First-principles data

We ran r2SCAN+U on InGa2MoO6 (C2/c) and found that its shear modulus is 63.1 GPa, its modulus of elasticity in tension is 168 GPa, its Poisson's coefficient ν is 0.34, its ρ is 6.10 g/cm³, its bulk modulus B is 170 GPa and its elastic anisotropy (universal index) is 0.23.